Tl3SbS4 [I-43m, cubic]; HSE06 hybrid DFT; computed least direct gap 2.01 eV
CsLiPb2 [R-3m, rhombohedral]; r2SCAN meta-GGA; net magnetic moment 0.0 μB/atom
scandium tellurate [P-31m, trigonal]; HSE06 hybrid DFT; net magnetic moment 0.0 μB/atom
LuWSe2Br3 [P3, trigonal], gap: HSE06, wavelength: 589, thickness: 500; r2SCAN with spin-orbit coupling, by independent particles and with the shift to HSE06's gap; limiting solar efficiency of a film 500 nm thick with spin-orbit coupling 24.5 %; electronic permittivity by independent particles with spin-orbit coupling 6.34
Ba3Ta6Si4O26 [P-62m, hexagonal]; HSE06 hybrid DFT; computed least direct gap 4.65 eV; computed band gap with spin-orbit coupling 4.63 eV
La2Re2I [P63/mmc, hexagonal]; r2SCAN meta-GGA; phonon-limited resistivity at 300 K 85 μΩ cm
CsGaO2 [C2/c]; r2SCAN, of the electrons alone, at long wavelengths; refractive index 1.662; birefringence 0.114
ScZn10Al2 [Immm, orthorhombic]; r2SCAN+rVV10; density 6.49 g/cm³; energy above competing phases 22 meV/atom; cohesive energy 2.34 eV/atom; states at Fermi level 0.22 per eV per atom
Nb12SnGeSb2 [Fm-3, cubic]; r2SCAN meta-GGA; volume 18 Å³/atom
Na4OI2 [I4/mmm, tetragonal]; r2SCAN meta-GGA (remark: without LO-TO splitting); highest zone-center phonon frequency 380 cm-1
LiIn2PS2 [I-4m2, tetragonal]; r2SCAN+rVV10 with independent particles and HSE06's gap, at 589 nm; birefringence at 589 nm, if that lies below the direct gap 0.060; refractive index at 589 nm, if that lies below the direct gap 2.70
sodium tetrafluoroberyllate [R-3, rhombohedral]; r2SCAN meta-GGA; electronic permittivity 1.73
Rh3InPb2 [P-6m2, hexagonal]; DFT (PBEsol); density 11.53 g/cm³; states at Fermi level 0.54 per eV per atom
BeW2O7 [Pnn2]; DFT (PBE); density 6.04 g/cm³; energy above competing phases 82 meV/atom; cohesive energy 6.44 eV/atom
NiPtS2 [Pmna]; r2SCAN meta-GGA; computed least direct gap 0.15 eV
Tl2BaO4 [Pnma, orthorhombic]; r2SCAN meta-GGA; density 9.35 g/cm³; energy above competing phases -27 meV/atom; cohesive energy 3.95 eV/atom